HSE06 run on an N dangling bond (backed by two Si and one Ga) near the interface of Si3N4 on the polar faces of Al0.25Ga0.75N, 1.4 Å into the amorphous Si3N4 from interface 1, the metal face, (0001), of Al0.25Ga0.75N against Si3N4 (remark: one site in one model; shallow levels aren't counted) finished: most stable defect charge state with the Fermi energy at the valence-band maximum of Al0.25Ga0.75N = 0.00 e, stable charge state for the Fermi level at the Al0.25Ga0.75N conduction band minimum = -1 e
HSE06 run on Ga dangling bond (backed by three N) with Si in place of the Ga near the interface of SiO2 on the polar faces of Al0.25Ga0.75N, interface 1: metal-face Al0.25Ga0.75N(0001)/SiO2, 0.6 Å into Al0.25Ga0.75N (remark: one site in one model; shallow levels aren't counted; its depth differs with its charge) finished: most stable defect charge state with the Fermi energy at the valence-band maximum of Al0.25Ga0.75N = 2 e, stable charge state for the Fermi level at the Al0.25Ga0.75N conduction band minimum = 0.00 e